MS1 gives neutral interstitial molybdenum in Mo<sub>2</sub>VReTe<sub>8</sub> (#44) (24-atom cell) (remark: doubtful: the moment doesn't fit the electron count, so bands are partly filled on this k-mesh) a net spin moment of the cell of 1.003 μB and a largest spin moment on one atom of 1.436 μB.
r2SCAN+rVV10 gives a manganese atom occupying an antimony lattice site (site 2 of 2) in GeSb<sub>2</sub>Te<sub>4</sub> (GST124) (#160) (1 in 8) (remark: doubtful: the moment doesn't fit the electron count, so bands are partly filled on this k-mesh) a net spin moment of the cell of 4.889 μB and a largest spin moment on one atom of 4.493 μB.
BLYP predicts that a selenium atom occupying a tantalum lattice site in Ba<sub>3</sub>SrTa<sub>2</sub>O<sub>9</sub> (#164) (1 in 4) has a net spin moment of the cell of 1 μB and a largest spin moment on one atom of 0.184 μB.
DFT (PBEsol) predicts that a titanium atom occupying a tellurium lattice site in β-tellurium trioxide (1 in 8) has a net spin moment of the cell of 2 μB and a largest spin moment on one atom of 0.178 μB.
DFT (PBEsol) gives Ir substituting for Ta in M-type GdTaO4 (C2/c) (1 in 4) (remark: doubtful) a net spin moment of the cell of 30 μB.
DFT (r2SCAN) gives a phosphorus atom occupying a selenium lattice site in CdZn<sub>7</sub>S<sub>7</sub>Se (#156) (1 in 4) (remark: doubtful: the moment doesn't fit the electron count, so bands are partly filled on this k-mesh) a net spin moment of the cell of 0.778 μB and a largest spin moment on one atom of 0.263 μB.
TASK predicts that a lead atom occupying a sodium lattice site (next to 3 As, 1 Li and 2 Na) in Cs<sub>2</sub>Na<sub>3</sub>LiAs<sub>2</sub> (#6) (1 in 12) (remark: doubtful) has a net spin moment of the cell of 1 μB.
r2SCAN+rVV10 predicts that a zinc atom occupying a silicon lattice site in thortveitite-type scandium disilicate (1 in 8) has a net spin moment of the cell of 2 μB and a largest spin moment on one atom of 0.749 μB.
HLE17 predicts that a neutral vacancy on the bromine sublattice in HfBr<sub>2</sub>I<sub>2</sub> (#13) (30-atom cell) has a net spin moment of the cell of 1.004 μB and a largest spin moment on one atom of 0.462 μB.
DFT (PBEsol) predicts that a cobalt atom occupying a lithium lattice site in K<sub>2</sub>LiSb (#63) (1 in 8) has a net spin moment of the cell of 2 μB and a largest spin moment on one atom of 1.763 μB.
revTPSS gives neutral antisite silicon on the manganese sublattice in MnAlSi (#62) (24-atom cell) (remark: doubtful: the moment doesn't fit the electron count, so bands are partly filled on this k-mesh) a net spin moment of the cell of 2.5 μB and a largest spin moment on one atom of 0.864 μB.
DFT (r2SCAN) gives a gallium atom occupying a chromium lattice site in BaCrP<sub>2</sub>O<sub>7</sub> (#2) (1 in 4) (remark: doubtful: two programs disagree under PBEsol) a net spin moment of the cell of 13 μB.
mBEEF predicts that a tin atom occupying an arsenic lattice site in InGa<sub>3</sub>P<sub>2</sub>As<sub>2</sub> (#38) (1 in 8) (remark: doubtful) has a net spin moment of the cell of 0.222 μB and a largest spin moment on one atom of 0.046 μB.
PBEsol+SOC gives a rhenium atom occupying a selenium lattice site in beta-indium monoselenide (25% Re) (remark: doubtful) a net spin moment of the cell of 0.181 μB, a largest spin moment on one atom of 0.051 μB and a largest orbital moment on one atom, in size of 0.004 μB.
PBEsol+SOC gives a neutral vacancy on the indium sublattice (next to 1 As and 3 P) in In<sub>5</sub>P<sub>4</sub>As (#82) (30-atom cell) (remark: doubtful: the moment doesn't fit the electron count, so bands are partly filled on this k-mesh) a net spin moment of the cell of 1.742 μB, a largest spin moment on one atom of 0.232 μB and a largest orbital moment on one atom, in size of 0.001 μB.
DFT (PBEsol) gives a nitrogen atom occupying a sulfur lattice site (site 5 of 7) in Cd<sub>2</sub>Zn<sub>5</sub>S<sub>7</sub> (#160) (1 in 21) (remark: doubtful: the moment doesn't fit the electron count, so bands are partly filled on this k-mesh) a net spin moment of the cell of 0.582 μB and a largest spin moment on one atom of 0.087 μB.